Calculated properties

With transition-state theory on r²SCAN+rVV10, we obtain for the reaction Ta-N + H2 → Ta-H + H-N of one molecule with one Ta-N bond in glassy Ta₃N₅ (at one 2.18 Å bond picked as typical, with the attacked Ta bonded to 6 N, and the leaving N to 3 Ta at angles of 92° and 95° to the bond) (remark: not checked against measurements; a learned potential made the glass; the search is unsure in glasses with a metal; includes the molecule's move from another atom, where it may react more easily; the attacked bond doesn't fully break; no tunnelling or back reaction) a log₁₀ of the elementary-step rate constant in s⁻¹ once the molecule has reached the bond, at 400 °C of 9.0 and a log₁₀ of the elementary-step rate constant in s⁻¹ once the molecule has reached the bond, at 900 °C of 10.7.

With rev-vdW-DF2 + harmonic transition-state theory, we obtain for inward hopping of F at the Sc termination of ScSi(010) (axes c < a < b, 1.7 F atoms/nm², from its most stable site on the surface to that up to 2.15 Å deep) (remark: not checked against measurements; the saddle leads to a state with a displaced host atom) a log₁₀[k(200 °C)/s⁻¹] of -25.7, a log₁₀[k(300 °C)/s⁻¹] of -19.1 and a log₁₀[k(400 °C)/s⁻¹] of -14.4.

Calculations on the reaction Si-C + CH3OH → Si-OCH3 + H-C of one molecule with one Si-C bond in organosilicate glass (SiCOH) with CH2 as a quarter of its bridges (modelled as Si32C16O48H32) (at one 1.84 Å bond picked for a low product, with the attacked Si bonded to 3 O and 1 C, and the leaving C to 2 H and 2 Si at angles of 106°, 111° and 117° to the bond) with transition-state theory on r²SCAN+rVV10 (remark: not checked against measurements; the glass is a bond-switching model; may be several orders of magnitude too high; no tunnelling or back reaction) yield a log₁₀ of the elementary-step rate constant in s⁻¹ once the molecule has reached the bond, at 25 °C of -25.5 and a log10 of the number of reactions per bond per second at 25 °C when equilibrated with the gas at 1 bar of -25.5.

Calculations on out-diffusion of nitrogen at the (111) face of molybdenum (the most weakly bound atom of an adsorbed layer of 5.8 N atoms/nm² (3 per cell), with the others left on the surface, from its most stable site up to 2.15 Å deep to that on the surface) with r²SCAN+rVV10 + harmonic transition-state theory on rescaled rev-vdW-DF2 geometries and vibrations (remark: not checked against measurements) yield a log₁₀[k(200 °C)/s⁻¹] of -3.1, a log₁₀[k(300 °C)/s⁻¹] of -0.3 and a log₁₀[k(400 °C)/s⁻¹] of 1.7.

With transition-state theory on r²SCAN+rVV10, we obtain for the reaction Zn-O + H2O → Zn-OH + H-O of one molecule with one Zn-O bond in glassy ZnSnO₃ (at one 2.06 Å bond picked as typical, with the attacked Zn bonded to 4 O, and the leaving O to 3 Zn and 1 Sn at angles of 86°, 109° and 118° to the bond) (remark: not checked against measurements; a learned potential made the glass; other bonds change too; the search is unsure in glasses with a metal; includes the molecule's move from another atom, where it may react more easily; no tunnelling or back reaction) a log₁₀ of the elementary-step rate constant in s⁻¹ once the molecule has reached the bond, at 400 °C of 11.0 and a log₁₀ of the elementary-step rate constant in s⁻¹ once the molecule has reached the bond, at 900 °C of 12.0.

Calculations on penetration of atomic fluorine into the silicon-terminated (112) surface of tetragonal-phase WSi₂ (the most weakly bound atom of an adsorbed layer of 4.8 F atoms/nm² (4 per cell), with the others left on the surface, from its most stable site up to 2.15 Å deep to that 2.15 to 4.3 Å deep) with BEEF-vdW + harmonic transition-state theory on rescaled rev-vdW-DF2 geometries and vibrations (remark: not checked against measurements; a host atom moved far off its site) yield a log₁₀[k(200 °C)/s⁻¹] of -19.1, a log₁₀[k(300 °C)/s⁻¹] of -13.6 and a log₁₀[k(400 °C)/s⁻¹] of -9.6.

Calculations on the gas-phase reaction CH2CCHNH2 → CHCCHNH + H2 with transition-state theory on ωB97M(2)//PBE0-D3(BJ) with Lindemann falloff (remark: the same calculation in ωB97M-V missed its lab check on main-group rates) yield a base-10 logarithm of the reaction rate constant in s⁻¹ at 300 °C in N₂ at 100 Pa of -14.8.

Calculations on inward diffusion of F at the stepped Rh(211) surface (the most weakly bound atom of an adsorbed layer of 5.6 F atoms/nm² (4 per cell), with the others left on the surface, from its most stable site on the surface to that up to 2.15 Å deep) with RPBE + harmonic transition-state theory on rescaled rev-vdW-DF2 geometries and vibrations (remark: not checked against measurements; the saddle leads to a state with a displaced host atom) yield a log₁₀[k(200 °C)/s⁻¹] of -33.7, a log₁₀[k(300 °C)/s⁻¹] of -25.6 and a log₁₀[k(400 °C)/s⁻¹] of -20.0.

Calculations on inward hopping of O at the Al termination of RuAl(100) (the most weakly bound atom of an adsorbed layer of 5.6 O atoms/nm² (4 per cell), with the others left on the surface, from its most stable site on the surface to that up to 2.15 Å deep) with r²SCAN+rVV10 + harmonic transition-state theory on rescaled rev-vdW-DF2 geometries and vibrations (remark: not checked against measurements; rough, as the saddle is mainly a motion of other atoms; the saddle leads to a state with another adatom moved) yield a log₁₀[k(200 °C)/s⁻¹] of -23.7, a log₁₀[k(300 °C)/s⁻¹] of -17.3 and a log₁₀[k(400 °C)/s⁻¹] of -12.9.

Calculations on inward diffusion of H at the Ru(10-11) surface (the most weakly bound atom of an adsorbed layer of 15.1 H atoms/nm² (10 per cell), with the others left on the surface, from its most stable site on the surface to that up to 2.15 Å deep, no tunneling) with r²SCAN+rVV10 + harmonic transition-state theory on rescaled rev-vdW-DF2 geometries and vibrations (remark: not checked against measurements; the saddle leads to a state with another adatom moved) yield a log₁₀[k(200 °C)/s⁻¹] of -2.1, a log₁₀[k(300 °C)/s⁻¹] of 0.6 and a log₁₀[k(400 °C)/s⁻¹] of 2.4.

Calculations on the reaction Si-OH + CH3OH → Si-OCH3 + H2O of one molecule with one Si-OH bond in amorphous Si₃₆O₇₅H₆ cell representing SiO₂ with one OH per six silicon atoms (at one 1.61 Å bond picked as typical, with the attacked Si bonded to 4 O, and the leaving O to 1 H and 1 Si at an angle of 127° to the bond) with transition-state theory on r²SCAN+rVV10 (remark: not checked against measurements; the glass is a bond-switching model; may be several orders of magnitude too high; the highest of 2 saddles; a higher saddle may lie on the way; no tunnelling or back reaction) yield a log₁₀ of the elementary-step rate constant in s⁻¹ once the molecule has reached the bond, at 25 °C of -13.5 and a log10 of the number of reactions per bond per second at 25 °C when equilibrated with the gas at 1 bar of -13.7.

Calculations on the reaction W-O + H2 → W-H + H-O of one molecule with one W-O bond in glassy WO₃ (at one 1.83 Å bond picked as typical, with the attacked W bonded to 6 O, and the leaving O to 2 W at an angle of 112° to the bond) with transition-state theory on r²SCAN+rVV10 (remark: not checked against measurements; a learned potential made the glass; its cells are open ones, with large voids; the search is unsure in glasses with a metal; reducing the cations instead may be far more favourable; the attacked bond doesn't fully break; no tunnelling or back reaction) yield a log₁₀ of the elementary-step rate constant in s⁻¹ once the molecule has reached the bond, at 400 °C of -3.8, a log10 of the number of reactions per bond per second at 400 °C when equilibrated with the gas at 1 bar of -6.3, a log₁₀ of the elementary-step rate constant in s⁻¹ once the molecule has reached the bond, at 900 °C of 1.6 and a log10 of the number of reactions per bond per second at 900 °C when equilibrated with the gas at 1 bar of -0.9.

With rev-vdW-DF2 + harmonic transition-state theory, we obtain for inward hopping of S at the Si termination of TaSi₂(101̄2) (1.0 S atoms/nm², from its most stable site on the surface to that up to 2.15 Å deep) (remark: not checked against measurements; a lower route may have been missed) a log₁₀[k(200 °C)/s⁻¹] of -49.9, a log₁₀[k(300 °C)/s⁻¹] of -39.0 and a log₁₀[k(400 °C)/s⁻¹] of -31.3.

Calculations on outward migration of H at the FM Ni(100) surface (1.8 H atoms/nm², from its most stable site 2.15 to 4.3 Å deep to that up to 2.15 Å deep, no tunneling) with r²SCAN+rVV10 + harmonic transition-state theory on rescaled rev-vdW-DF2 geometries and vibrations (remark: the same calculation in rev-vdW-DF2 missed its lab check) yield a log₁₀[k(200 °C)/s⁻¹] of 7.3, a log₁₀[k(300 °C)/s⁻¹] of 8.3 and a log₁₀[k(400 °C)/s⁻¹] of 9.0.

Calculations on O diffusion toward the bulk at the N-terminated (101̄1) face of ε-phase TaN (the most weakly bound atom of an adsorbed layer of 9.5 O atoms/nm² (8 per cell), with the others left on the surface, from its most stable site up to 2.15 Å deep to that 2.15 to 4.3 Å deep) with BEEF-vdW + harmonic transition-state theory on rescaled rev-vdW-DF2 geometries and vibrations (remark: not checked against measurements; the layer reconstructs the surface, and other reconstructions may be lower; a whole plane shifted sideways, so it may depend on the slab's size; the saddle leads to a state with a displaced host atom) yield a log₁₀[k(200 °C)/s⁻¹] of -10.9, a log₁₀[k(300 °C)/s⁻¹] of -6.8 and a log₁₀[k(400 °C)/s⁻¹] of -3.9.

With r²SCAN+rVV10 + harmonic transition-state theory on rescaled rev-vdW-DF2 geometries and vibrations, we obtain for outward diffusion of F at the Ni/Si-terminated NiSi(111) surface (axes b < a < c, the most weakly bound atom of an adsorbed layer of 10.4 F atoms/nm² (8 per cell), with the others left on the surface, from its most stable site up to 2.15 Å deep to that on the surface) (remark: not checked against measurements; metastable, as a structure with another adatom moved lies lower; the saddle leads to a state with another adatom moved) a log₁₀[k(200 °C)/s⁻¹] of 10.3, a log₁₀[k(300 °C)/s⁻¹] of 10.7 and a log₁₀[k(400 °C)/s⁻¹] of 11.1.

With rev-vdW-DF2 + harmonic transition-state theory, we obtain for outward diffusion of H at the TiN(100) surface (1.4 H atoms/nm², from its most stable site 2.15 to 4.3 Å deep to that up to 2.15 Å deep, no tunneling) (remark: not checked against measurements) a log₁₀[k(200 °C)/s⁻¹] of 5.0, a log₁₀[k(300 °C)/s⁻¹] of 6.5 and a log₁₀[k(400 °C)/s⁻¹] of 7.5.

Calculations on inward diffusion of F at the Si/Ti-terminated TiSi(210) surface (axes b < c < a, the most weakly bound atom of an adsorbed layer of 5.1 F atoms/nm² (5 per cell), with the others left on the surface, from its most stable site up to 2.15 Å deep to that 2.15 to 4.3 Å deep) with rev-vdW-DF2 + harmonic transition-state theory (remark: not checked against measurements) yield a log₁₀[k(200 °C)/s⁻¹] of -3.2, a log₁₀[k(300 °C)/s⁻¹] of -0.4 and a log₁₀[k(400 °C)/s⁻¹] of 1.6.

With RPBE + harmonic transition-state theory on rescaled rev-vdW-DF2 geometries and vibrations, we obtain for outward diffusion of N at the Si-terminated IrSi(011) surface (axes b < a < c, the most weakly bound atom of an adsorbed layer of 5.1 N atoms/nm² (4 per cell), with the others left on the surface, from its most stable site 2.15 to 4.3 Å deep to that up to 2.15 Å deep) (remark: not checked against measurements; the layer reconstructs the surface, and other reconstructions may be lower; a whole plane shifted sideways, so it may depend on the slab's size) a log₁₀[k(200 °C)/s⁻¹] of -6.2, a log₁₀[k(300 °C)/s⁻¹] of -2.8 and a log₁₀[k(400 °C)/s⁻¹] of -0.4.

With transition-state theory on r²SCAN+rVV10, we obtain for the reaction Si-O + CH3OH → Si-OCH3 + H-O of one molecule with one Si-O bond in non-crystalline SiOCN with 11 atom % H (represented by Si₄₀O₄₀N₁₈C₁₀H₁₄) (at one 1.63 Å bond picked for a low transition state, with the attacked Si bonded to 4 O, and the leaving O to 2 Si at an angle of 144° to the bond) (remark: not checked against measurements; the glass is a bond-switching model; may be several orders of magnitude too high; no tunnelling or back reaction) a log₁₀ of the elementary-step rate constant in s⁻¹ once the molecule has reached the bond, at 25 °C of -0.4 and a log10 of the number of reactions per bond per second at 25 °C when equilibrated with the gas at 1 bar of -0.4.

Calculations on the reaction Ga-O + CH3OH → Ga-OCH3 + H-O of one molecule with one Ga-O bond in glassy InGaZnO₄ (at one 1.91 Å bond picked for a low transition state, with the attacked Ga bonded to 5 O, and the leaving O to 2 Ga and 1 In at angles of 104° and 105° to the bond) with transition-state theory on r²SCAN+rVV10 (remark: not checked against measurements; a learned potential made the glass; other bonds change too; the search is unsure in glasses with a metal; includes the molecule's move from another atom, where it may react more easily; rough, as the saddle's unstable mode wasn't resolved; no tunnelling or back reaction) yield a log₁₀ of the elementary-step rate constant in s⁻¹ once the molecule has reached the bond, at 400 °C of 11.7 and a log₁₀ of the elementary-step rate constant in s⁻¹ once the molecule has reached the bond, at 900 °C of 12.2.

With BEEF-vdW + harmonic transition-state theory on rescaled rev-vdW-DF2 geometries and vibrations, we obtain for inward migration of oxygen at the Al/Rh-terminated (110) surface of RhAl (1.3 O atoms/nm², from its most stable site on the surface to that up to 2.15 Å deep) (remark: not checked against measurements) a log₁₀[k(200 °C)/s⁻¹] of -23.5, a log₁₀[k(300 °C)/s⁻¹] of -17.2 and a log₁₀[k(400 °C)/s⁻¹] of -12.7.

With transition-state theory on r²SCAN+rVV10, we obtain for the reaction Si-O + NH3 → Si-NH2 + H-O of one molecule with one Si-O bond in a-SiOₓ (x = 1.5, Si₄₄O₆₆ model) (at one 1.64 Å bond picked for a low transition state, with the attacked Si bonded to 3 O and 1 Si, and the leaving O to 2 Si at an angle of 141° to the bond) (remark: not checked against measurements; the glass is a bond-switching model; may be several orders of magnitude too high; no tunnelling or back reaction) a log₁₀ of the elementary-step rate constant in s⁻¹ once the molecule has reached the bond, at 25 °C of -2.6 and a log10 of the number of reactions per bond per second at 25 °C when equilibrated with the gas at 1 bar of -3.7.

Calculations on the reaction Ge-Se + HCl → Ge-Cl + H-Se of one molecule with one Ge-Se bond in glassy GeSe₂ (at one 2.44 Å bond picked for a low transition state, with the attacked Ge bonded to 2 Se, and the leaving Se to 2 Ge at an angle of 94° to the bond) with transition-state theory on r²SCAN+rVV10 (remark: not checked against measurements; a learned potential made the glass; may be several orders of magnitude too high; the attacked bond doesn't fully break; no tunnelling or back reaction) yield a log₁₀ of the elementary-step rate constant in s⁻¹ once the molecule has reached the bond, at 25 °C of 4.9 and a log10 of the number of reactions per bond per second at 25 °C when equilibrated with the gas at 1 bar of 0.0.

Calculations on migration of the B atom from a deeper site toward the Si-terminated (021) surface of ZrSi₂ (axes c < a < b, 1.6 B atoms/nm², from its most stable site 2.58 to 5.16 Å deep to that up to 2.58 Å deep) with BEEF-vdW + harmonic transition-state theory on rescaled rev-vdW-DF2 geometries and vibrations (remark: not checked against measurements; metastable, as a structure with a displaced host atom lies lower; the saddle leads to a state with a displaced host atom) yield a log₁₀[k(200 °C)/s⁻¹] of 5.6, a log₁₀[k(300 °C)/s⁻¹] of 6.9 and a log₁₀[k(400 °C)/s⁻¹] of 7.7.

With BEEF-vdW + harmonic transition-state theory on rescaled rev-vdW-DF2 geometries and vibrations, we obtain for outward diffusion of C at the Al-terminated Al3Ti(110) surface (1.4 C atoms/nm², from its most stable site up to 2.15 Å deep to that on the surface) (remark: not checked against measurements) a log₁₀[k(200 °C)/s⁻¹] of -2.6, a log₁₀[k(300 °C)/s⁻¹] of 0.2 and a log₁₀[k(400 °C)/s⁻¹] of 2.1.

With BEEF-vdW + harmonic transition-state theory on rescaled rev-vdW-DF2 geometries and vibrations, we obtain for migration of the H atom from a deeper site toward the Al-terminated (100) surface of NiAl (1.5 H atoms/nm², from its most stable site 2.15 to 4.3 Å deep to that up to 2.15 Å deep, no tunneling) (remark: not checked against measurements) a log₁₀[k(200 °C)/s⁻¹] of 8.7, a log₁₀[k(300 °C)/s⁻¹] of 9.5 and a log₁₀[k(400 °C)/s⁻¹] of 10.1.

Calculations on the reaction Nb-O + H2S → Nb-SH + H-O of one molecule with one Nb-O bond in glassy Nb₂O₅ (at one 1.83 Å bond picked for a low product, with the attacked Nb bonded to 5 O, and the leaving O to 2 Nb at an angle of 109° to the bond) with transition-state theory on r²SCAN+rVV10 (remark: not checked against measurements; a learned potential made the glass; the search is unsure in glasses with a metal; the attacked bond doesn't fully break; no tunnelling or back reaction) yield a log₁₀ of the elementary-step rate constant in s⁻¹ once the molecule has reached the bond, at 400 °C of 10.1, a log10 of the number of reactions per bond per second at 400 °C when equilibrated with the gas at 1 bar of 2.9, a log₁₀ of the elementary-step rate constant in s⁻¹ once the molecule has reached the bond, at 900 °C of 11.4 and a log10 of the number of reactions per bond per second at 900 °C when equilibrated with the gas at 1 bar of 3.9.

Calculations on inward migration of chlorine at the Si/Ti-terminated (0001) surface of Ti₅Si₃ (2.1 Cl atoms/nm², from its most stable site up to 2.15 Å deep to that 2.15 to 4.3 Å deep) with BEEF-vdW + harmonic transition-state theory on rescaled rev-vdW-DF2 geometries and vibrations (remark: not checked against measurements; run without spin, though it may be magnetic) yield a log₁₀[k(200 °C)/s⁻¹] of -18.5, a log₁₀[k(300 °C)/s⁻¹] of -13.0 and a log₁₀[k(400 °C)/s⁻¹] of -9.2.

With transition-state theory on r²SCAN+rVV10, we obtain for the reaction Si-O + H2O → Si-OH + H-O of one molecule with one Si-O bond in glassy TiSi₂O₆ (at one 1.61 Å bond picked as typical, with the attacked Si bonded to 4 O, and the leaving O to 2 Si at an angle of 134° to the bond) (remark: not checked against measurements; a learned potential made the glass; other bonds change too; may be several orders of magnitude too high; the search is unsure in glasses with a metal; includes the molecule's move from another atom, where it may react more easily; rough, as the saddle's unstable mode wasn't resolved; the attacked bond doesn't fully break; no tunnelling or back reaction) a log₁₀ of the elementary-step rate constant in s⁻¹ once the molecule has reached the bond, at 25 °C of -22.9.

Calculations on the reaction Y-O + NH3 → Y-NH2 + H-O of one molecule with one Y-O bond in amorphous Y2Si2O7 (at one 2.3 Å bond picked as typical, with the attacked Y bonded to 7 O, and the leaving O to 4 Y at angles of 98°, 105° and 125° to the bond) with transition-state theory on r²SCAN+rVV10 (remark: not checked against measurements; a learned potential made the glass; other bonds change too; the search is unsure in glasses with a metal; the attacked bond doesn't fully break; no tunnelling or back reaction) yield a log₁₀ of the elementary-step rate constant in s⁻¹ once the molecule has reached the bond, at 400 °C of -7.3, a log10 of the number of reactions per bond per second at 400 °C when equilibrated with the gas at 1 bar of -13.7, a log₁₀ of the elementary-step rate constant in s⁻¹ once the molecule has reached the bond, at 900 °C of 1.2 and a log10 of the number of reactions per bond per second at 900 °C when equilibrated with the gas at 1 bar of -5.9.

With rev-vdW-DF2 + harmonic transition-state theory, we obtain for inward migration of boron at the Co/Si-terminated (110) surface of CoSi₂ (1.2 B atoms/nm², from its most stable site on the surface to that up to 2.15 Å deep) (remark: not checked against measurements) a log₁₀[k(200 °C)/s⁻¹] of 9.1, a log₁₀[k(300 °C)/s⁻¹] of 9.8 and a log₁₀[k(400 °C)/s⁻¹] of 10.3.